1. an O vacancy in amorphous In-Zn oxide (In:Zn = 1:1), 162-atom sample no. 2: HSE06 (relaxed in HSE06) + transition-state theory with r2SCAN prefactors (remark: a learned potential made the glass; not checked against measurements) log₁₀(D / cm² s⁻¹) at 100 °C for E_F = E_CBM, including trapping at q = 0 -19.6, log₁₀(D / cm² s⁻¹) at 200 °C for E_F = E_CBM, including trapping at q = 0 -15.9, log₁₀(D / cm² s⁻¹) at 300 °C for E_F = E_CBM, including trapping at q = 0 -13.6, log₁₀(D / cm² s⁻¹) at 400 °C for E_F = E_CBM, including trapping at q = 0 -11.9
2. an O vacancy in amorphous InGaZnO4 (cooled at 3 K/ps), 168-atom sample no. 5: HISS + transition-state theory with r2SCAN prefactors (remark: a learned potential made the glass; not checked against measurements) log10 diffusion coefficient (cm²/s) of the defect with charge +2 at T = 100 °C -23.1, log10 diffusion coefficient (cm²/s) of the defect with charge +2 at T = 200 °C -18.7, log10 diffusion coefficient (cm²/s) of the defect with charge +2 at T = 300 °C -15.8, log10 diffusion coefficient (cm²/s) of the defect with charge +2 at T = 400 °C -13.8
3. interstitial H in non-crystalline Ga-Zn oxide of metal ratio Ga:Zn = 1:5, independent structural model 3 with 150 atoms: r2SCAN + transition-state theory (remark: a learned potential made the glass; the activation energy is too high, to judge by measurements) log10 diffusion coefficient (cm²/s) of the defect with charge +1 at T = 100 °C -13.4, log10 diffusion coefficient (cm²/s) of the defect with charge +1 at T = 200 °C -10.9, log10 diffusion coefficient (cm²/s) of the defect with charge +1 at T = 300 °C -9.4, log10 diffusion coefficient (cm²/s) of the defect with charge +1 at T = 400 °C -8.4
4. O vacancy in amorphous Ga–Zn–O with a cation ratio Ga:Zn of 5:1, independent structural model 8 with 174 atoms: DD-PBE0 + transition-state theory with r2SCAN prefactors (remark: a learned potential made the glass; not checked against measurements) log10 diffusion coefficient (cm²/s) of the defect with charge +2 at T = 100 °C -26.5, log10 diffusion coefficient (cm²/s) of the defect with charge +2 at T = 200 °C -21.2, log10 diffusion coefficient (cm²/s) of the defect with charge +2 at T = 300 °C -17.7, log10 diffusion coefficient (cm²/s) of the defect with charge +2 at T = 400 °C -15.3
5. H_i in a-In-Ga-Zn-O (In:Ga:Zn = 1:1:2), independent structural model 3 with 162 atoms: HISS + transition-state theory with r2SCAN prefactors (remark: a learned potential made the glass; the activation energy is too high, to judge by measurements; the highest saddle's energy is only estimated) log10 diffusion coefficient (cm²/s) of the defect with charge +1 at T = 100 °C -16.7, log10 diffusion coefficient (cm²/s) of the defect with charge +1 at T = 200 °C -13.5, log10 diffusion coefficient (cm²/s) of the defect with charge +1 at T = 300 °C -11.4, log10 diffusion coefficient (cm²/s) of the defect with charge +1 at T = 400 °C -10.0
6. H_i in a-In-Ga-Zn-O (In:Ga:Zn = 3:2:1), averaged across samples: HSE06 (relaxed in HSE06) + transition-state theory with r2SCAN prefactors (remark: a learned potential made the glass; the activation energy is too high, to judge by measurements) log10 diffusion coefficient (cm²/s) of the defect with charge +1 at T = 100 °C -17.4, log10 diffusion coefficient (cm²/s) of the defect with charge +1 at T = 200 °C -14.0, log10 diffusion coefficient (cm²/s) of the defect with charge +1 at T = 300 °C -11.8, log10 diffusion coefficient (cm²/s) of the defect with charge +1 at T = 400 °C -10.3
7. O vacancy in amorphous In–Ga–O with a cation ratio In:Ga of 1:5, independent structural model 2 with 180 atoms: HSE06 + transition-state theory with r2SCAN prefactors (remark: a learned potential made the glass; not checked against measurements) log₁₀(D / cm² s⁻¹) at 100 °C for E_F = E_CBM, including trapping at q = 0 -25.3, log₁₀(D / cm² s⁻¹) at 200 °C for E_F = E_CBM, including trapping at q = 0 -20.4, log₁₀(D / cm² s⁻¹) at 300 °C for E_F = E_CBM, including trapping at q = 0 -17.1, log₁₀(D / cm² s⁻¹) at 400 °C for E_F = E_CBM, including trapping at q = 0 -14.9
8. H_i in a-In-Ga-Zn-O (In:Ga:Zn = 10:1:1), independent structural model 2 with 177 atoms: HSE06 (relaxed in HSE06) + transition-state theory with r2SCAN prefactors (remark: a learned potential made the glass; the activation energy is too high, to judge by measurements) log10 diffusion coefficient (cm²/s) of the defect with charge +1 at T = 100 °C -21.6, log10 diffusion coefficient (cm²/s) of the defect with charge +1 at T = 200 °C -16.9, log10 diffusion coefficient (cm²/s) of the defect with charge +1 at T = 300 °C -13.9, log10 diffusion coefficient (cm²/s) of the defect with charge +1 at T = 400 °C -11.8